Computed values

Compound	Case	Theory	Remark	Interatomic distance from the attacked Si center to the leaving-group N [Å]	Si–Br_mol distance at the attacked Si [Å]	Distance between the Br of the molecule and the transferred H [Å]	Distance between the leaving-group nitrogen and the transferring hydrogen [Å]
a-SiBCN (8 at.% H, Si28B24N54C8H10 supercell)	reaction Si-N + HBr → Si-Br + H-N of one molecule with one Si-N bond, at one 1.67 Å bond picked as typical, with the attacked Si bonded to 3 N and 1 C, and the leaving N to 3 Si at angles of 124° and 140° to the bond, in the product	r²SCAN+rVV10	the glass is a bond-switching model; other bonds change too; the attacked bond doesn't fully break	1.74	2.20	2.82	1.05